r2SCAN+rVV10 on rev-vdW-DF2 geometries predicts that an ordered monolayer of the alkyne C6H10 (C-H* + R-C≡CH → C-CH=CHR*, R = butyl) on H-terminated diamond(111), with one H on each top C atom (5.21 molecules per nm², 2 per cell) (remark: this kind of calculation missed its lab check; such changes were mostly too negative) has a change in work function after coating, taken as the vacuum-level step with band bending neglected of -0.41 eV.

r2SCAN+rVV10 on rev-vdW-DF2 geometries predicts that an ordered monolayer of the silanetriol C11H24O3Si (O-H* + R-Si(OH)3 → O-Si(OH)2R* + H2O, R = undec-10-enyl) on OH-terminated α-Al2O3(0001) with a bridging OH density of 15.3 nm⁻² (5.11 molecules per nm², 1 per cell) (remark: this kind of calculation missed its lab check; such changes were mostly too negative; the silanes aren't cross-linked) has a change in work function after coating, taken as the vacuum-level step with band bending neglected of 1.51 eV.

rev-vdW-DF2 gives an ordered monolayer of the phosphonic acid C11H26NO3P (R-PO(OH)2 → RPO3H* + H*, R = 11-aminoundecyl, H* on a surface anion) on bare monoclinic WO3(001) (3.69 molecules per nm², 2 per cell) (remark: this kind of calculation missed its lab check; such changes were mostly too negative; protons moved, so the layer isn't quite the equation's product) a change in work function after coating, taken as the vacuum-level step with band bending neglected of -1.72 eV.

rev-vdW-DF2 predicts that an ordered monolayer of the carboxylic acid C13H23F3O2 (R-COOH → RCOO* + ½ H2, R = 12,12,12-trifluorododecyl) on bare Au(111) surface (3.43 molecules per nm², 1 per cell) (remark: this kind of calculation missed its lab check; such changes were mostly too negative; without the herringbone reconstruction) has a work function shift ΔΦ on coating of 0.03 eV.